First-principles data

- LaMnPdSi$_{2}$ in I$\bar{4}$m2: r2SCAN mean Bader basin volume (La) 21.0 Å³, mean Bader basin volume (Mn) 13.4 Å³, mean Bader basin volume (Pd) 20.2 Å³, mean Bader basin volume (Si) 18.9 Å³
- TaVRu$_{2}$Sb$_{2}$ in Pm: r2SCAN mean Bader basin volume (Ta) 15.5 Å³, mean Bader basin volume (V) 11.8 Å³, mean Bader basin volume (Ru) 20.2 Å³, mean Bader basin volume (Sb) 22.5 Å³
- gamma-iron oxyhydroxide in Cmcm: r2SCAN+U mean Bader basin volume (Fe) 7.7 Å³, mean Bader basin volume (O) 13.1 Å³, mean Bader basin volume (H) 1.2 Å³
- Gd(SO$_{4}$)Cl in P2$_{1}$/c: r2SCAN mean Bader basin volume (Gd) 14.5 Å³, mean Bader basin volume (S) 3.4 Å³, mean Bader basin volume (Cl) 27.9 Å³, mean Bader basin volume (O) 14.2 Å³
- MgNb$_{2}$Ru$_{5}$B$_{2}$ in P4/mbm: r2SCAN mean Bader basin volume (Mg) 4.7 Å³, mean Bader basin volume (Nb) 13.0 Å³, mean Bader basin volume (Ru) 17.0 Å³, mean Bader basin volume (B) 7.1 Å³
- TlCeCr$_{2}$O$_{8}$ in C2/m: r2SCAN+U mean Bader basin volume (Tl) 30.3 Å³, mean Bader basin volume (Ce) 18.7 Å³, mean Bader basin volume (Cr) 7.4 Å³, mean Bader basin volume (O) 18.2 Å³
- NaZn4As3 in R-3m: r2SCAN mean Bader basin volume (Na) 9.7 Å³, mean Bader basin volume (Zn) 15.6 Å³, mean Bader basin volume (As) 29.8 Å³
- KIn$_{2}$AcBr$_{6}$ in R3: r2SCAN+rVV10 mean Bader basin volume (K) 21.7 Å³, mean Bader basin volume (In) 34.5 Å³, mean Bader basin volume (Ac) 26.3 Å³, mean Bader basin volume (Br) 43.0 Å³